{"compound": "a-SiO2 (1.4 free OH nm⁻²)", "system": "etch step (*O)3Si(OH) + HF(g) + NH3(g) → (*O)3SiF + H2O(g) + NH3(g) (HF replacing OH, with NH3 as the proton's relay), surface Si with pre-reaction bonds to O of 1.62, 1.63, 1.65 and 1.66 Å, of which the 1.62 Å one breaks, lateral cell area 1.45 nm²", "method": "r2SCAN+rVV10", "remark": "one patch of a glass that a learned potential made; one site of one small amorphous model; the surface is metastable, as it has a lower form", "length of the newly formed Si–F bond in the product [angstrom]": 1.58}
{"compound": "β-phase Si3N4(0001) with 6.0 Si-H and 6.0 NH per square nanometre", "system": "etch step (*N)2(*NH)SiH + HF(g) → (*N)(*NH)SiHF + *NH (HF breaking the Si-N back bond (to *N)), 1.50 nm² supercell", "method": "r2SCAN+rVV10", "length of the newly formed Si–F bond in the product [angstrom]": 1.61, "length of the newly formed N–H bond in the product [angstrom]": 1.01}